magnesium monoxide, As_Mg, 1 × 10²⁰ cm⁻³ neutral defects, each with 1 unpaired spin | PBEsol (partly with r2SCAN force constants) + T-matrix and Boltzmann transport (remark: the same calculation in r2SCAN missed its lab check; leaves out scattering by the defect's spin or reorientation) | average inverse relaxation time for phonon-defect scattering at 2 THz (mass term only): 0.56 ns⁻¹ | average inverse relaxation time for phonon-defect scattering at 3 THz (mass term only): 4.5 ns⁻¹ | average inverse relaxation time for phonon-defect scattering at 4 THz (mass term only): 34 ns⁻¹ | average inverse relaxation time for phonon-defect scattering at 6 THz (mass term only): 140 ns⁻¹ | average inverse relaxation time for phonon-defect scattering at 8 THz (mass term only): 30 ns⁻¹ | average inverse relaxation time for phonon-defect scattering at 12 THz (mass term only): 18 ns⁻¹
reaction Sc(N(CH3)2)3(g) + 3/2 Si2Cl6(g) → ScSi(s) + 2 SiCl4(g) + 3 CH3NCH2(g) + H2(g) + HCl(g) | CCSD(T) with measured sublimation enthalpies and rev-vdW-DF2's formation energy of the solid | ΔH_rxn(298 K): 2.82 eV
SiH4* → SiH3* + H* on I-precovered, Si-terminated NbSi2(10-12) (5.2 I/nm²), slab area 1.53 × 10⁻¹⁴ cm² per cell | harmonic transition-state theory on RPBE//rev-vdW-DF2 (remark: the layer rearranges into a higher form than its reference, and a lower one may exist; an adsorbed state may be short-lived; the surface itself rearranges) | common logarithm of the rate constant of the back reaction in s⁻¹ per site, at 300 °C and unit coverages: 6.2
vapor-phase conversion of SiBr3CH3 and Al(CH3)3 into SiBr2(CH3)2 and Al(CH3)2Br by exchange of ligands | CCSD(T)//ωB97X-D3(BJ) (remark: not checked against measurements) | 298 K reaction enthalpy: -97.4 kJ/mol
SiHCl2 adsorbate on the NiSi(111) slab with mixed Ni–Si termination and a pre-existing adlayer of 2.6 PF3 units per nm², slab area 1.16 × 10⁻¹⁴ cm² per cell | optB88-vdW//rev-vdW-DF2 (remark: the same calculation in rev-vdW-DF2 missed its lab check on clean surfaces) | formation energy (gas-phase references: HCl, SiH4, H2): -2.65 eV | shift in adsorption energy vs. the clean surface (positive if weaker): 0.10 eV
cubic rhodium aluminide (Pm-3m, #221), vacancy-assisted Na migration, Rh-site substitutional–vacancy pair, vacancy also on the Rh site | r2SCAN | Bader charge of Na in the lowest-energy configuration: 0.73 e | m_Na, lowest-energy state: 0 Bohr magnetons | relaxation volume in the lowest-energy state: 2.0 Å³ | closest Na-Al contact in the lowest-energy structure: 2.65 Å | closest Na-Rh contact in the lowest-energy structure: 2.97 Å
reaction Co(s) + Al(CH3)3(g) → CoAl(s) + 3/4 C(s) + 9/4 CH4(g) | r2SCAN+rVV10//rev-vdW-DF2 (remark: this method missed its lab check, putting depositions too far uphill) | reaction energy (electronic): -2.38 eV | ΔrG at 200 °C, pi = 1 bar for every gas: -2.67 eV | ΔrG at 300 °C, pi = 1 bar for every gas: -2.73 eV | ΔrG at 400 °C, pi = 1 bar for every gas: -2.79 eV
non-crystalline Al2O3 with F, in reconstructed form, one impact of a neutral 15 eV Ar atom, incident along the normal, aimed at a point 0.1 Å from the middle of the widest gap between the top atoms, trajectory axis 0.39 Å from Al sitting 1.4 Å below the top and 1.55 Å from O sitting 0.9 Å below the top, slab temperature 0 K, depth below the host's uppermost atom (above it counts as negative) | r2SCAN molecular dynamics (remark: one trajectory, not a mean; a learned potential made the glass) | depth of the incident particle at 1.3 fs: -2.51 Å | depth of the incident particle at 8.9 fs: -1.86 Å | depth of the incident particle at 16.6 fs: -1.21 Å | depth of the incident particle at 24.5 fs: -0.57 Å | depth of the incident particle at 32.4 fs: -0.10 Å | depth of the incident particle at 44.8 fs: -0.03 Å
amorphous In-Ga-O with In:Ga = 2:1, Ga atom (bonded to 4 O; 2.83 Å from the defect) at interstitial H (charge +1; as a hydroxyl; nearest metals Ga at 2.4 Å, In at 2.6 Å, Ga at 2.8 Å, Ga at 2.9 Å and In at 3.0 Å) | r2SCAN (remark: not checked against measurements; a learned potential made the glass; without the cell's charged background, about 0.2 eV higher per unit of positive charge; with the core hole its sign may differ) | ΔEB(Ga 1s, initial state) with respect to the pristine-film Ga average: 0.25 eV | initial-state gallium 1s core-electron binding energy minus that of the same atom without the defect: 0.13 eV
free-standing rutile (P42/mnm) TiO2(110) slab with 6 cation layers, unpassivated slab, 2×1 in-plane supercell, 1 Hf in place of Ti per 38 Å², dopants in the second cation plane | r2SCAN+rVV10 (remark: not checked against measurements) | mean Hf ECoN: 5.8 | average Hf bond length: 2.049 Å | average q_Bader(Hf): 2.63 e | avg. bond-vector change (far from dopants): 0.01 Å
OH-terminated amorphous InGaZnO4 (6.9 OH nm⁻²), band of the bend of NH bonded to C and Si (mixed with the antisymmetric deformation of CH3 bonded to C; the higher in wavenumber of 2 such; one mode per cell) at the reacting site before the step O-SiH2(NHtBu)* + H2O → O-SiH2(OH)* + tBuNH2 (earlier: SiH2(NHtBu)2 binds at O-H and loses NHtBu as tBuNH2), computational cell 1.2 nm² in area | r2SCAN+rVV10 (remark: one small patch, and a learned potential made the glass) | proportion of the band due to the named motion: 52 %
a-Si2N2O carrying 1.7 NH2, 3.4 OH and 3.4 NH groups per square nanometre, C atom (bonded to 3 H and N; one of 8 alike) of intact adsorbed Hf(NMe2)4, surface concentration Γ = 0.85 nm⁻² | PBEsol ΔSCF on r2SCAN+rVV10 geometries (remark: its lab check passed, but had no case like this; one small patch, and a learned potential made the glass; the surface is metastable, as it has a lower form) | C 1s BE (vs. E_vac of the adsorbate-free surface, one-point calibration to experiment): 290.47 eV